r²SCAN+rVV10 run on Li₃Sc₃TiTe₈ (space group R-3m, No. 166) finished: EFG Vzz (Li) = 0.013 ×10²¹ V/m², ηQ(Li) = 0.73, abs(CQ) for Li = 0.012 MHz, highest pure quadrupole resonance frequency of lithium = 0.007 MHz, EFG Vzz (Sc) = -0.72 ×10²¹ V/m², ηQ(Sc) = 0.19